Computed values

PBEsol ΔSCF on r2SCAN+rVV10 geometries gives a surface Al atom (bonded to 5 O, and to F of the adsorbate; 3.5 Å below the adsorbate-free surface's top heavy atom) beside reacted XeF2 (split into Xe (with no bond to the surface) and 2 × F (on Al)) on amorphous Al$_{2}$O$_{3}$ surface with OH at an areal density of 7.2 nm⁻² (surface coverage 0.90 nm⁻²) (remark: its lab check passed, but had no case like this; one small patch, and a learned potential made the glass; the surface is metastable, as it has a lower form; other products may be lower) a ΔBE(Al 2p3/2) vs. the substrate peak of -0.08 eV.

r2SCAN ΔSCF on r2SCAN+rVV10 geometries predicts that an Al atom (in C2H6Al; bonded to 2 C, and to 2 N of the surface) of reacted AlMe3 (split into C2H6Al (on Al and N) and CH3 (on Al)) on pristine AlN (10$\bar{1}$0) facet (surface coverage 1.08 nm⁻²) (remark: not checked against measurements; other products may be lower) has a binding-energy shift ΔE$_{B}$ of the Al 2p3/2 level relative to Al with 3 C neighbors in gaseous Me3Al of -0.77 eV, an initial-state part of the Al 2p3/2 shift (relative to Al bonded to 3 C in gaseous AlMe3) of 0.91 eV and a final-state (screening) part of the Al 2p3/2 shift (relative to Al bonded to 3 C in gaseous AlMe3) of -1.68 eV.

RPBE ΔSCF on r2SCAN+rVV10 geometries gives a surface Al atom (bonded to 6 Ni and 4 Al, and to Co of the adsorbate; level with the adsorbate-free surface's top heavy atom) beside intact adsorbed Co(CO)3(NO) on bare NiAl(110) (coverage 1.08 per nm²) (remark: its lab check passed, but had no case like this) a ΔBE(Al 2p3/2) vs. the substrate peak of -0.02 eV.